compound  case  functional  remark  result
melt-quenched amorphous InGaZnO4 (quench rate 270 K/ps)  O atom (bonded to 3 In and 1 Ga; to 2 In and 1 Ga without the defect; 3.60 Å from the defect) at interstitial H (charge +1; as a hydroxyl; nearest metals In at 2.7 Å, Zn at 2.8 Å, In at 2.8 Å, In at 3.1 Å and In at 3.1 Å)  r2SCAN  such values missed their lab check; a learned potential made the glass; includes a lasting rearrangement of the glass  ¹⁷O C_Q -3.07 MHz; asymmetry parameter η of the electric field gradient tensor 0.28
amorphous mixed oxide of indium, gallium and zinc in the atomic proportions 3:1:1  O atom (bonded to 3 In and 1 Ga; 3.29 Å from the defect) at an O vacancy holding one H (charge +1; as H on metal; the missing O was bonded to 2 In and 2 Zn; nearest metals Zn at 2.0 Å, In at 2.1 Å, In at 2.4 Å, Zn at 2.6 Å and Zn at 3.1 Å)  r2SCAN  such values missed their lab check; a learned potential made the glass; the sign means little, as η is near 1  ¹⁷O C_Q -1.28 MHz; asymmetry parameter η of the electric field gradient tensor 0.90
a-In-Ga-O (cation ratio In:Ga = 3:1)  O atom (bonded to 3 In and 1 Ga; 3.30 Å from the defect) at an O vacancy (charge +2; the missing O was bonded to 3 In; nearest metals In at 2.3 Å, In at 2.4 Å, In at 2.5 Å, In at 2.8 Å and Ga at 3.7 Å)  LAK on r2SCAN geometries  such values missed their lab check; a learned potential made the glass  ¹⁷O C_Q -1.89 MHz
amorphous In-Zn oxide (In:Zn = 1:5)  O atom (bonded to 1 In and 3 Zn; 3.87 Å from the defect) at interstitial H (charge +1; as a hydroxyl; nearest metals Zn at 2.4 Å, Zn at 2.5 Å, Zn at 2.5 Å, Zn at 2.6 Å and Zn at 2.7 Å)  HSE06 on r2SCAN geometries  such values missed their lab check; a learned potential made the glass; includes a lasting rearrangement of the glass  ¹⁷O C_Q -1.64 MHz
amorphous mixed oxide of indium, gallium and zinc in the atomic proportions 2:1:2  O atom (bonded to 3 In and 1 Zn at 1.96 to 2.36 Å), defect-free quenched configuration #1  r2SCAN  such values missed their lab check; a learned potential made the glass  ¹⁷O C_Q 3.23 MHz; asymmetry parameter η of the electric field gradient tensor 0.34
a-In-Ga-O (cation ratio In:Ga = 1:2)  O atom (bonded to 2 In and 1 Ga; 2.98 Å from the defect) at interstitial H (charge -1; as a hydroxyl; nearest metals Ga at 2.5 Å, In at 2.6 Å, Ga at 2.6 Å, In at 2.8 Å and Ga at 2.9 Å)  r2SCAN  such values missed their lab check; a learned potential made the glass; metals trap two of the electrons, and in HSE06 such forms are almost never as stable as charge +1; includes a lasting rearrangement of the glass  ¹⁷O C_Q 4.88 MHz; asymmetry parameter η of the electric field gradient tensor 0.45
amorphous mixed oxide of indium, gallium and zinc in the atomic proportions 1:3:2  O atom (bonded to 1 In and 2 Ga; 2.12 Å from the defect) at interstitial H (charge +1; as a hydroxyl; nearest metals Zn at 2.4 Å, In at 2.5 Å, In at 2.8 Å, Ga at 2.9 Å and Zn at 2.9 Å)  r2SCAN  such values missed their lab check; a learned potential made the glass  ¹⁷O C_Q 4.34 MHz; asymmetry parameter η of the electric field gradient tensor 0.28
Ga2O3 in the amorphous phase  O atom (bonded to 3 Ga; 3.35 Å from the defect) at an O vacancy holding one H (charge -1; as H on metal; the missing O was bonded to 3 Ga; nearest metals Ga at 1.7 Å, Ga at 1.8 Å, Ga at 2.5 Å, Ga at 3.0 Å and Ga at 3.7 Å)  HSE06 on r2SCAN geometries  such values missed their lab check; a learned potential made the glass; metals trap two of the electrons, and in HSE06 such forms are almost never as stable as charge +1  ¹⁷O C_Q 5.98 MHz